* polar orthorhombic (Pca21) ZrO2 with Sr on 3.12% of the cation sites and W on 3.12% of the cation sites, stress-free, one quasi-random Zr30SrWO64 cell: r2SCAN+rVV10 (remark: not checked against measurements) calculated band gap Eg (counting any defect levels) 2.89 eV
* 180° wall between polar domains on the (21-30) plane of wurtzite BN, IDB* wall with one kink per 2.5 unit cells, moving by kink propagation, +4% biaxial strain in the basal plane: HSE06 on r2SCAN+rVV10 geometries (remark: not checked against measurements; small changes of the gap are unreliable) calculated band gap Eg (of a single domain, on the supercell's k-mesh) 6.76 eV, calculated band gap Eg (with the walls, on the supercell's k-mesh) 6.78 eV, upward shift of the valence band top from its single-domain position -0.01 eV, conduction band edge relative to a single domain's 0.01 eV
* 1L-MoS2 on polar 1L-CuBiP2S6, commensurate 2×2 on 1×1 cell with the polar layer strained, its dipole moment away from MoS2, contact on the side without Cu: HSE06 on r2SCAN+rVV10 geometries (remark: not checked against measurements) calculated band gap Eg 2.10 eV
* anatase TiO2 with 1 Y for Ti and 1 F for O in 8 formula units, lowest arrangement found, stress-free, space group Cm: HSE06 on r2SCAN+rVV10 geometries (remark: not checked against measurements; functionals give different space groups) calculated band gap Eg 3.65 eV
* wurtzite AlN with Sc on 25% of the cation sites, with the dopants filling adjacent basal planes in turn, stress-free, Al36Sc12N48 cell: DFT (LDA) (remark: the same calculation in HSE06 missed its lab check) calculated band gap Eg (counting any defect levels) 2.97 eV
* wurtzite ZnO doped with Hf (2.08% of cation sites), charge-compensated by cation vacancies (2.08% of cation sites), 0 GPa, Zn46HfO48 quasirandom supercell, single configuration: hybrid DFT (HSE06) (remark: this method missed its lab check) calculated band gap Eg (counting any defect levels) 2.27 eV
* polar orthorhombic (Pca21) ZrO2 with Sc on 6.25% of the cation sites and compensating vacancies on 1.56% of the O sites, (111) film at +2% biaxial strain, one quasi-random Zr30Sc2O63 cell, uniform polarization reversal through the tetragonal structure: HSE06 on r2SCAN+rVV10 geometries calculated band gap Eg (at the transition state) 5.30 eV
* wurtzite Ga0.75Sc0.25N with 50% Al on the cation sublattice, stress-free, one Al24Sc12Ga12N48 SQS, homogeneous ferroelectric reversal along the path through the layered-hexagonal nonpolar reference: HSE06 on r2SCAN+rVV10 geometries calculated band gap Eg (at the transition state) 3.29 eV
* beryllium-doped Hf0.5Zr0.5O2 in the polar Pca2_1 phase, Be on 9.38% of cation sites with compensating V_O on 4.69% of O sites, 0 GPa, Zr15Hf14Be3O61 quasirandom supercell, single configuration: HSE06 on r2SCAN+rVV10 geometries (remark: not checked against measurements) calculated band gap Eg (counting any defect levels) 5.46 eV
* defective monoclinic HfO2 (P21/c) containing non-charge-compensated O vacancies, 1.56% of O sites, lattice-matched to the (001) plane of the polar phase at +2% biaxial strain, in its own lowest-energy orientation, Hf32O63 supercell: DFT (r2SCAN) (remark: not checked against measurements) calculated band gap Eg (counting any defect levels) 2.02 eV
* tetragonal (P42/nmc) ZrO2 with N on 3.12% of the anion sites and F on 3.12% of the anion sites, variable-cell relaxation to zero stress, Zr32O60N2F2 supercell: DFT (r2SCAN) (remark: not checked against measurements) calculated band gap Eg (counting any defect levels) 4.15 eV
* tetragonal (P42/nmc) Hf0.5Zr0.5O2 with Ca on 3.12% of the cation sites and compensating vacancies on 1.56% of the O sites, clamped to the polar phase's (001) plane at -3% biaxial strain, in its own lowest orientation, one quasi-random Zr16Hf15CaO63 cell: HSE06 on r2SCAN+rVV10 geometries (remark: not checked against measurements) calculated band gap Eg (counting any defect levels) 5.50 eV
* superlattice of alternating rutile TiO2 and GeO2 layers in the (110) orientation, 3 and 1 cation planes in turn, stress-free, space group Pmmm: DD-PBE0 on r2SCAN+rVV10 geometries (remark: not checked against measurements) calculated band gap Eg 2.99 eV
* rutile-phase TiO2 with 1 substitutional Zr on the Ti sublattice per 8-formula-unit supercell, (101) epitaxy on MoO2, misfit fully accommodated elastically, film symmetry P1: DD-PBE0 on r2SCAN+rVV10 geometries (remark: not checked against measurements; for one orientation of the dopants) calculated band gap Eg 3.44 eV
* SnS-type SnSe monolayer, +2% in-plane biaxial strain, relaxed starting from a polar phase: DFT (r2SCAN) (remark: not checked against measurements) calculated band gap Eg 1.72 eV
* zinc blende Al0.67Sc0.33N co-doped with 4.17% Ca and 4.17% Si on the cation sites, 0 GPa, Al28Sc16Si2Ca2N48 quasirandom supercell, single configuration: DFT (r2SCAN) (remark: the same calculation in HSE06 missed its lab check) calculated band gap Eg (counting any defect levels) 2.77 eV
* 180° wall between polar domains on the (31-40) plane of wurtzite CuBr, IDB*-type boundary kinked every 3½ cells, advancing by displacement of its kinks: HSE06 on r2SCAN+rVV10 geometries (remark: not checked against measurements; small changes of the gap are unreliable) calculated band gap Eg (of a single domain, on the supercell's k-mesh) 2.19 eV, calculated band gap Eg (with the walls, on the supercell's k-mesh) 1.90 eV, upward shift of the valence band top from its single-domain position 0.02 eV, conduction band edge relative to a single domain's -0.28 eV
* polar orthorhombic (Pca21) ZrO2 with La on 6.25% of the cation sites and compensating vacancies on 1.56% of the O sites, (111) film at +2% biaxial strain, one quasi-random Zr30La2O63 cell: r2SCAN+rVV10 (remark: not checked against measurements) calculated band gap Eg (counting any defect levels) 3.88 eV
* layered hexagonal (held flat) AlN with Ca on 8.33% of the cation sites and Si on 8.33% of the cation sites, stress-free, one quasi-random Al40Ca4Si4N48 cell: HSE06 on r2SCAN+rVV10 geometries (remark: this method missed its lab check) calculated band gap Eg (counting any defect levels) 4.20 eV
* perovskite BaTiO3 with 2 interstitial H and 1 Ba vacancy in 8 formula units, lowest arrangement found, stress-free, space group P1: HSE06 on r2SCAN+rVV10 geometries (remark: not checked against measurements) calculated band gap Eg 3.72 eV
* Si-alloyed polar Pca2₁ Hf0.5Zr0.5O2 with Si on 6.25% of cation sites, (111) thin film, in-plane biaxial strain 0%, one Hf15Zr15Si2O64 quasirandom supercell, homogeneous ferroelectric switching along the polar/spacer layer-exchange path: HSE06 on r2SCAN+rVV10 geometries (remark: another path to the same state is lower) calculated band gap Eg (at the transition state) 6.12 eV
* AbA BcB AbA BaB AcA polytype of 5-layer WS2, stacking listed bottom to top, anions in uppercase: HSE06 on r2SCAN+rVV10 geometries (remark: not checked against measurements) calculated band gap Eg 1.70 eV
* tetragonal (P42/nmc) phase of ZrO2 doped with Nd on 18.8% of cation sites, with 4.69% of the O sites vacant for charge compensation, 0 GPa, Zr26Nd6O61 quasirandom supercell, single configuration: DFT (r2SCAN) (remark: not checked against measurements; the tetragonal cell is distorted, and is tetragonal only on average; nearer to cubic than to tetragonal; 4f levels left out) calculated band gap Eg (counting any defect levels) 4.15 eV
* HfO2, tetragonal, S.G. P42/nmc, cation sites 6.25% Sc and 6.25% Ta, 0 GPa, Hf28Sc2Ta2O64 quasirandom supercell, single configuration: hybrid DFT (HSE06) (remark: not checked against measurements; the tetragonal cell is distorted, and is tetragonal only on average) calculated band gap Eg (counting any defect levels) 5.55 eV